| formula | space group | theory | electron effective mass m* [mₑ] |
|---|---|---|---|
| orthorhombic Cd5ZnS4Te2 | Pmm2, No. 25 | PBEsol | 0.08 |